r²SCAN run on Ru1−xCox (x = 0.75) (P63/mmc), random solid solution finished: mean nearest neighbour distances (Ru–Ru) = 2.57 Å, mean nearest neighbour distances (Ru–Co) = 2.56 Å, mean nearest neighbour distances (Co–Co) = 2.52 Å
r²SCAN run on Co2Mn0.5Ta0.5Al (Fm-3m), random solid solution finished: mean nearest neighbour distances (Co–Mn) = 2.51 Å, mean nearest neighbour distances (Co–Ta) = 2.52 Å
r²SCAN run on Ca2Ge0.5Si0.5O4 (Pnma), random solid solution finished: mean nearest neighbour distances (Ge–O) = 1.77 Å, mean nearest neighbour distances (Si–O) = 1.65 Å
r²SCAN run on Sr0.967Ag0.033O (Fm-3m), random alloy finished: mean nearest neighbour distances (Sr–O) = 2.57 Å, mean nearest neighbour distances (Ag–O) = 2.56 Å
r²SCAN run on BaxCa1−xWO4 (x = 0.5) (C2/c), random solid solution finished: mean nearest neighbour distances (Ba–O) = 2.71 Å, mean nearest neighbour distances (Ca–O) = 2.53 Å
r²SCAN run on TaxHf1−xB2 (x = 0.25) (P6/mmm), random solid solution finished: mean nearest neighbour distances (Ta–B) = 2.48 Å, mean nearest neighbour distances (Hf–B) = 2.49 Å
r²SCAN run on (LaxGd1−x)2O3 (x = 0.75) (Ia-3), random solid solution finished: mean nearest neighbour distances (La–O) = 2.44 Å, mean nearest neighbour distances (Gd–O) = 2.35 Å
r2SCAN+U run on ZnVRhO4 (I41/amd), random solid solution finished: mean nearest neighbour distances (V–O) = 2.03 Å, mean nearest neighbour distances (Rh–O) = 2.05 Å
r²SCAN run on NbSbO5 (C2/c), random alloy finished: mean nearest neighbour distances (Nb–O) = 2.01 Å, mean nearest neighbour distances (Sb–O) = 1.99 Å
r2SCAN+rVV10 run on Hg0.114Zn0.886Se (F-43m), random alloy finished: mean nearest neighbour distances (Hg–Se) = 2.63 Å, mean nearest neighbour distances (Zn–Se) = 2.45 Å
r2SCAN+rVV10 run on CuxAg1−xGaTe2 (x = 0.35) (I-42d), random solid solution finished: mean nearest neighbour distances (Cu–Te) = 2.58 Å, mean nearest neighbour distances (Ag–Te) = 2.75 Å
r²SCAN run on YxSc1−xVO4 (x = 0.25) (I41/a), random solid solution finished: mean nearest neighbour distances (Y–O) = 2.33 Å, mean nearest neighbour distances (Sc–O) = 2.24 Å